Calculated properties

We ran DFT-HSE06 on Pb substituting for Si in tetragonal Y2Pt4Ga3Si [P-4m2] (site fraction 1/4) and found that its substitution energy is 1.8 eV. We ran DFT-r2SCAN on Mg3Y2Cu [P63/mmc] and found that its formation enthalpy is -0.1 eV per atom. When O1-NiO2 is calculated with HSE06+D3(BJ), the calculated largest eigenvalue gap in the neighborhood of the Fermi level is 2.473 eV and the calculated HOMO-LUMO energy gap ΔEHL is 2.473 eV. When a neutral Zn vacancy (site 1 of 5) in monoclinic MgZn5S5Se [Cm] (36-atom cell, μi = μi(pure element)) is calculated with DFT-HSE06 (remark: doubtful: it includes the strain energy of another functional's geometry), the formation energy is 4.7 eV. We ran HSEsol on the (11-20) surface plane of trigonal CdTiTeO6 [P312] (7.7-Å-thick slab) and found that its calculated minimum direct energy gap is 3.640 eV. When the (0001) surface plane of rhombohedral NdOF [R-3m] (13.0-Å-thick slab) is calculated with DFT-PBEsol (remark: doubtful: the run may have ended in a false, metastable or unconverged electronic or spin state), the calculated E_gap is 0.3 eV. We ran TM on the (010) surface plane of monoclinic Sc4CN [C2/m] (9.7-Å-thick slab) and found that its calculated E_gap is 0.0 eV. We ran AM05 on Pd substituting for Au in tetragonal Zr2AuAl2 [P4/mbm] (site fraction 1/8) (remark: doubtful: it includes the strain energy of another functional's geometry) and found that its substitution energy is -0.2 eV. When tetragonal YMnSiN [P4/nmm] is calculated with DFT-HSE06, the magnetic moment is 0.6 μB per atom. When Se substituting for S (site 3 of 3) in monoclinic Ag2SiS3 [P2_1/c] (site fraction 1/12) is calculated with DFT-r2SCAN, the substitution energy is 0.3 eV. When Pb substituting for Tl (site 1 of 2) in monoclinic KNaTl2O2 [Cm] (site fraction 1/12) is calculated with PET-OMat-S (machine-learned potential), the substitution energy is 0.0 eV. We ran OFR2 on monoclinic Sr3PtPd8 [C2/m] and found that its DOS within ~0.4 eV of EF is 0.636 states/eV per atom.